Computed values

We ran PBEsol on r²SCAN+rVV10 geometries on a Wulff-shaped particle of α-PbO2-type (Pbcn) GeO2 (with water at a chemical potential of -1.5 eV from a free molecule's energy at 0 K, from bulk and surface energies alone) (remark: the same calculation in r2SCAN+rVV10 missed its lab check; rough under about 2 nm) and found that its equivalent sphere diameter below which it is more stable than the rutile (P42/mnm) phase (at that phase's density) is 0.56 nm.